At the r2SCAN+D3(BJ)-ATM level, a (001)-oriented Nb₁₀Ti surface (space group C2/m) (12.3 Å film) shows a theoretical band gap of 0.00 eV.
According to HISS, Ba2YSnO6 (space group Fm-3m) has a Poisson's ratio (Hill average) of 0.305.
At the HSE03 level, a (001) film of RuCaO₃ (about 8 Å thick) shows a net moment of 0.40 μB/atom.
At the r2SCAN level, a (10-10)-oriented In₃PAs₂ surface (space group P-3m1) (10.2 Å film) shows a work function of 4.64 eV.
At the rMS-RPBEl level, a (101)-oriented PdMoHf₄ surface (space group P4/mmm) (9.4 Å film) shows a work function of 3.22 eV.
According to PET-OMat-S (machine-learned potential), a copper atom occupying a nickel lattice site in NiSe (space group R-3m) (1 in 14) (remark: doubtful: it includes the strain energy of another functional's geometry) has a substitution energy of 0.36 eV.
According to PBEsol, Na substituting for Ta in M'-YTaO4 (space group P2/c) (25% Na) has a net spin moment of the cell of 4 μB and a largest spin moment on one atom of 0.482 μB.
At the HSEsol level, a silicon atom occupying an aluminum lattice site (site 3 of 6) in Al₆Cu₃Ru (space group P3m1) (1 in 24) shows a density of states within about 0.4 eV of the Fermi level of 0.166 states/eV per atom.
At the r2SCAN level, an iron atom occupying a manganese lattice site in MnFrF₃ (space group Pm-3m) (1 in 6) shows a theoretical gap between filled and empty levels of 1.437 eV.
At the PBEsol level, a carbon atom occupying a phosphorus lattice site in ZnNi₅P (space group P4/mmm) (1 in 4) shows a substitution energy of 3.00 eV.
At the PBEsol level, an antimony atom occupying a tellurium lattice site (site 2 of 2) in ordered Ba₀.₅Sr₀.₅Te (space group R3m) (1 in 14) (remark: doubtful: two programs disagree under PBEsol) shows a largest spin moment on one atom of 0.451 μB.
At the r2SCAN+SOC level, neutral hydrogen in an interstitial position in Zn₂AgPd₈ (space group C2/m) (33-atom cell, from the pure elements) (remark: doubtful: it includes the strain energy of another functional's geometry) shows a defect formation energy of -0.05 eV.
At the PBEsol level, Al₃TiAg₃Co (space group P2) shows a reflectance at 589 nm of 60.23 %, a refractive index at 589 nm of 3.485, an extinction coefficient at 589 nm of 3.865, a refractive index at 193 nm of 1.075 and an extinction coefficient at 193 nm of 1.928.
At the HSE06 level, a lead atom occupying a silicon lattice site in chalcopyrite-type ZnSiP₂ (1 in 8) (remark: doubtful: it includes the strain energy of another functional's geometry) shows a substitution energy of 1.77 eV.
At the r2SCAN level, ordered Hf₂.₅Zr₀.₅Co₂ (space group P4/mmm) shows a density of states within about 0.4 eV of the Fermi level of 0.598 states/eV per atom, a spin polarisation near the Fermi level of 29.81 % and a largest spin moment on one atom of 1.338 μB.
At the HSE06 level, a (110)-oriented ZnAuPd₂ surface (space group Fm-3m) (6.6 Å film) shows a work function of 4.88 eV.
According to LDA, Ta₂HfV₂C₅ (space group R3m) has a density of states within about 0.4 eV of the Fermi level of 0.383 states/eV per atom.
In experiments on bulk IrBaO3 (9R, C2/m), the optical gap is 0.15 eV (single crystal, approximate, gap opening below the 180 K magnetic transition). At the HSEsol level, a (10-10)-oriented IrBaO₃ surface (space group P6₃mc) (14.8 Å film) shows a theoretical band gap of 0.00 eV.
According to HSE06, a selenium atom occupying a tellurium lattice site in a sheet of WTe₂ (7.14% Se) has a theoretical widest gap near the Fermi level of 1.565 eV and a theoretical gap between filled and empty levels of 1.565 eV.
At the r2SCAN level, VCo3 (space group P63/mmc) shows an energy of formation of -0.02 eV/atom.
At the HSE06+D3(BJ) level, a sheet of 4Hb-TaS2 (space group P63/mmc) (3 layers) shows a density of states within about 0.2 eV of the Fermi level of 0.435 states/eV per atom.
At the rev-vdW-DF2 level, a scandium atom occupying a hafnium lattice site in Hf₃Si (space group Pm-3n) (1 in 24) (remark: doubtful: it includes the strain energy of another functional's geometry) shows a substitution energy of -0.12 eV.
According to PBEsol, an oxygen atom occupying a nitrogen lattice site in PtCr₃N (space group R-3m) (1 in 7) (remark: doubtful) has a substitution energy of -0.80 eV.
At the HSE12 level, a cadmium atom occupying a titanium lattice site in Cr3Si-type PtTi₃ (8.33% Cd) shows a density of states within about 0.4 eV of the Fermi level of 0.609 states/eV per atom.
At the HSE06 level, CuAgRb₂Br₄Cl₂ (space group I4/mmm) shows a theoretical widest gap near the Fermi level of 2.690 eV and a theoretical gap between filled and empty levels of 0.357 eV.
According to HSE06+D3(BJ), a neutral missing copper atom (10-fold site) in Cu₂Te (space group Cmcm) (36-atom cell, Te-rich) (remark: doubtful: it includes the strain energy of another functional's geometry) has a defect formation energy of 0.73 eV.
According to DD-RSH-CAM, a neutral iodine-on-bromine antisite defect (site 1 of 2) in PtBr₂I₂ (space group P-1) (30-atom cell) has a theoretical widest gap near the Fermi level of 1.719 eV and a theoretical gap between filled and empty levels of 1.719 eV.
At the r2SCAN level, a bismuth atom occupying a germanium lattice site in Zn₂GeO₄ (space group I4₁/amd) (1 in 4) shows a lattice constant a of 6.003 Å, a lattice constant c of 8.512 Å, a mean distance from the doped site to its 4 nearest neighbours of 2.106 Å and a change in volume per atom of 5.532 %.
At the r2SCAN level, Cd₃PbSSe₃ (space group Pmm2) shows a mean electron mass of 0.43 m_e.
According to r2SCAN, the (101) surface of BaIr2Sn2 (space group I4/mmm) (12.5 Å film) has a surface energy of 1.00 J/m2.
According to HSE06, a neutral missing tellurium atom (site 7 of 7) in ordered CdSe₀.₁₂₅Te₀.₈₇₅ (space group R3m) (48-atom cell, from the pure elements) has a defect formation energy of 2.96 eV.
At the r2SCAN level, a (10-10)-oriented Ru₅W surface (space group P-62m) (4.1 Å film) shows a surface energy of 3.25 J/m2.